According to optB88-vdW, Hf4S2Se3Te3 (space group P3m1) has an average DOS within approximately ±0.4 eV of the Fermi level of 0.200 states/eV per atom.
According to DFT-PBE, SrMgAlTaO6 (space group F-43m) (remark: doubtful) has a hole effective mass (harmonic mean over directions) of 1.303 m_e.